Simulation summary

[LAK on r2SCAN geometries] low-density a-InGaZnO4 model with ρ = 4.75 g·cm⁻³, H atom (of a hydroxyl; nearest O at 0.990 and 1.81 Å; its O has Ga at 1.94 Å (which has 4 O), Zn at 2.07 Å (4 O), Zn at 2.44 Å (5 O)) at interstitial H (charge -1; as a hydroxyl; nearest metals Ga at 2.4 Å, Ga at 2.5 Å, Zn at 2.5 Å, Zn at 3.2 Å and In at 3.4 Å) (remark: such values missed their lab check, which had only other elements; a learned potential made the glass; metals trap two of the electrons, and in HSE06 such forms are almost never as stable as charge +1; includes a lasting rearrangement of the glass): electric quadrupole coupling constant C_Q of the ²H nucleus = 0.222 MHz, η (EFG) = 0.04